First-principles data

When the (101̄0) facet of LaScNi₂Ga₂ (space group P3̄m1, trigonal) (3.7 Å film) is calculated with SOGGA, the work function is 4.30 eV.
We ran LDA on the (110) facet of CaBi (space group P4/mmm, tetragonal) (13.1 Å film) and found that its work function is 3.83 eV.
We ran rev-vdW-DF2 on the (100) facet of NbIr (space group Pmma, orthorhombic) (6.8 Å film) and found that its work function is 4.88 eV.
When the (001) facet of Rh₂Sn (space group Pnma, orthorhombic) (16.0 Å film) is calculated with SOGGA, the work function is 4.58 eV.
When the (110) facet of Rh₂ZnGe (space group Fm3̄m, cubic) (10.6 Å film) is calculated with r2SCAN, the work function is 4.88 eV.
We ran HSE06 on a (001) thin film of ZnInGa (about 12 Å thick (on the ordered crystal's own axes), with Cd for the outermost Ga) and found that its work function is 3.68 eV.
When a (010) thin film of Sc₃As₂S (about 8 Å thick) is calculated with BEEF-vdW, the work function is 3.71 eV.
When a substitutional phosphorus impurity at the selenium site in a sheet of TeSe₂ (1 in 24) is calculated with r2SCAN, the work function is 5.35 eV.